First-principles data

Formula  Symmetry  Case  Functional  Remark  Result
Rb2NaMnO4  P21/m, #11  (010) slab, 11.9 Å thick film  DFT (PBEsol)  -  calculated Eg 0.9 eV
MgBi2F12  P-1, #2  oxygen incorporated on the fluorine sublattice (site 4 of 6), 1 out of 24  HSE06+D3(BJ)  -  calculated widest band gap in the vicinity of the Fermi level 3.730 eV; calculated highest occupied to lowest unoccupied eigenvalue gap 3.730 eV; total spin moment per cell 1 μ_B; highest spin magnetic moment among all atomic sites 0.920 μ_B
ThCuPO  P4/nmm  -  r²SCAN+D4  -  D(E) averaged from about 0.2 eV below to about 0.2 eV above EF 0.037 states/eV per atom
Mg3DyY2ZnSi2  Amm2  -  DFT (PBEsol)  -  volume 21 Å^3/atom
ordered Zr0.2Ti0.8Fe  P4/mmm, #123  (110) slab, 4.2 Å thick film  DFT (r2SCAN)  doubtful  work function φ 3.9 eV
Fe2P2O7  C2/m, #12  (010) slab, 4.0 Å thick film  PBEsol+SOC  -  highest spin magnetic moment among all atomic sites 3.502 μ_B; largest orbital moment magnitude on any atom 0.052 μ_B
MgZr5In6  P-1, #2  -  DFT (r2SCAN)  -  D(E) averaged from about 0.4 eV below to about 0.4 eV above EF 0.542 states/eV per atom
Ba2AgZn4Al3  P-4m2, #115  -  hybrid DFT (HSE06)  -  D(E) averaged from about 0.4 eV below to about 0.4 eV above EF 0.429 states/eV per atom